Within r²SCAN with spin-orbit coupling, BeCdSi2As4 in I-4, #82 is found to have a linear coefficient of the conduction edge's spin splitting in r2SCAN of 0.04 eV Å, a share of Rashba's pattern in the conduction edge's spins in r2SCAN of 0.00 % and a valley splitting of the valence edge in r2SCAN of 0.000 meV.

Within r²SCAN with spin-orbit coupling, Al2BiSb in I-42d, #122 is found to have a linear coefficient of the conduction edge's spin splitting in r2SCAN of 0.00 eV Å, a share of Rashba's pattern in the conduction edge's spins in r2SCAN of 0.00 % and a valley splitting of the valence edge in r2SCAN of 0.000 meV.

CdInSbTe in R3m, #160 was studied in r²SCAN with spin-orbit coupling, where its linear coefficient of the conduction edge's spin splitting in r2SCAN equals 1.17 eV Å, its share of Rashba's pattern in the conduction edge's spins in r2SCAN equals 100 %, its share of the conduction edge's spins on one axis in r2SCAN equals 50 %, its overall share of the conduction edge's spins on one axis in r2SCAN equals 50 % and its valley splitting of the valence edge in r2SCAN equals 0.000 meV.

Within r²SCAN with spin-orbit coupling, Cd2Zn2TeSe3 in C2, #5 is found to have a linear coefficient of the conduction edge's spin splitting in r2SCAN of 0.04 eV Å, a share of Rashba's pattern in the conduction edge's spins in r2SCAN of 0.00 % and a valley splitting of the valence edge in r2SCAN of 0.000 meV.